DFT results

crystal & symmetry & theory & calculated largest E$_{g}$ near the Fermi energy [eV] & calculated energy separation between the highest filled and lowest empty states [eV] \\
\hline
MoW$_{3}$Se$_{4}$Te$_{4}$ & P$\bar{6}$m2 & r²SCAN+rVV10 & 0.561 & 0.561 \\